* O₈SeTe₃ (space group C2): HSE (remark: doubtful: two programs disagree under PBEsol) shortest Se–neighbor distance in the first coordination shell 1.670 Å, distance from selenium to the furthest atom in its first coordination sphere 1.670 Å
* KSeO2F (space group P21/m): HSE shortest Se–neighbor distance in the first coordination shell 1.634 Å, distance from selenium to the furthest atom in its first coordination sphere 1.634 Å
* GaIn₃SSe₃ (space group Cm): r²SCAN+D3(BJ) shortest Se–neighbor distance in the first coordination shell 2.455 Å, distance from selenium to the furthest atom in its first coordination sphere 2.653 Å
* LiNaSe₃Zr (space group C2/m): HSE shortest Se–neighbor distance in the first coordination shell 2.686 Å, distance from selenium to the furthest atom in its first coordination sphere 2.957 Å
* Hf₂PtSe₈Sn (space group P2/m): r²SCAN+D3(BJ) shortest Se–neighbor distance in the first coordination shell 2.542 Å, distance from selenium to the furthest atom in its first coordination sphere 2.710 Å
* S₂SeTeZn₄ (space group Cm): HSE shortest Se–neighbor distance in the first coordination shell 2.442 Å, distance from selenium to the furthest atom in its first coordination sphere 2.519 Å
* NiPSe3 (space group C2/m): r²SCAN+rVV10 (remark: not the ground state) shortest Se–neighbor distance in the first coordination shell 2.207 Å, distance from selenium to the furthest atom in its first coordination sphere 2.209 Å
* ZrSeTe (space group C2/m): r²SCAN+rVV10 shortest Se–neighbor distance in the first coordination shell 2.679 Å, distance from selenium to the furthest atom in its first coordination sphere 2.688 Å
* Se₄Sn₂TaTe₂ (space group C2/m): rVV10 shortest Se–neighbor distance in the first coordination shell 2.645 Å, distance from selenium to the furthest atom in its first coordination sphere 2.864 Å
* PdSe₂ (space group Pa3̄), (001) biaxial strain, ε∥ = +2.25%, ε⊥ = 0: GGA-PBEsol (remark: doubtful: the k-mesh, or the interpolation on it, may be too coarse) shortest Se–neighbor distance in the first coordination shell 2.446 Å